DFT results

Compound & Case & Theory & Remark & Result \\
\hline
theta-Al$_{2}$O$_{3}$ & complex of a N substitutional on O and a F substitutional on O, charge -1, spin 1/2, on the O site with 3 Al at a mean 1.83 Å and the O site with 4 Al at a mean 1.93 Å, about C1 symmetry, nucleus: Al with 3 O at 1.77 to 1.80 Å and 1 F at 1.82 Å, with the most spin & DFT-HSE06 & this charge is never the stable one & e²qQ/h of ²⁷Al 8.88 MHz; EFG asymmetry (V$_{xx}$ − V$_{yy}$)/V$_{zz}$ 0.59; N↑ − N↓ in the atom's Voronoi cell 0.275 electrons; s contribution to the site's PAW-sphere spin magnetisation 0.051 electrons; atomic p spin population ρ$_{p}$ (PAW sphere) 0.053 electrons; atomic d spin population ρ$_{d}$ (PAW sphere) 0.018 electrons \\
Zn-doped SiGe (F-43m, 7.3×10²⁰ cm⁻³, 3.12% of Si sites substituted) & neutral dopants arranged periodically in an ordered alloy, fixed undoped r2SCAN cell, without spin-orbit interaction & HSE06 on r2SCAN geometries & not checked against measurements; the band is ill-defined at some k-points & retained spectral weight (unfolded band, Fermi surface) 64 %; Zn-derived fraction of the band at the Fermi level E$_{F}$ 8.3 %; contribution of the replaced host atom to the band at the Fermi surface before doping 1.3 % \\
La on W's site in amorphous W36Si14N50 & mean over sites & PBEsol on r2SCAN geometries & not checked against measurements; a learned potential made the glass & substitutional formation energy referenced to bulk La and bulk W -0.94 eV \\
C vacancy (V_C) near the SiO$_{2}$/4H-SiC(1$\bar{1}$00) interface & interface 2, 1.2 Å deep in SiC (4H polytype), site with Si coordination number 4 & DFT-HSE06 & one site in one model; a metastable level; not converged with the cell's size; this method missed its lab check & thermodynamic charge-state transition energy (+2/+1) measured from the valence band top of 4H-SiC 1.39 eV; depth of the +2/+1 charge transition level below the conduction band edge of 4H-SiC 1.74 eV; thermodynamic charge-state transition energy (+2/+1) measured from the valence band top of amorphous SiO$_{2}$ 3.89 eV; separation between the amorphous SiO$_{2}$ conduction-band edge and the +2/+1 trap level, E$_{C}$ − E$_{t}$ 3.58 eV \\